First-principles data

compound & system & functional & remark & average length of the bonds undergoing the stretching vibration [Å] \\
\hline
amorphous SiO2 with 4.1 OH/nm² & band of the antisymmetric N-C stretch of CH2 bonded to C and N (mixed with the skeletal bend at CH2 bonded to two C; 2 modes per cell) at the reacting site after the step O-H* + SiMe3(NC4H8) → O-SiMe2(NC4H8)* + CH4, 1.5 nm² cell & rev-vdW-DF2 & one small patch, and a learned potential made the glass; the product may have lower forms & 1.503 \\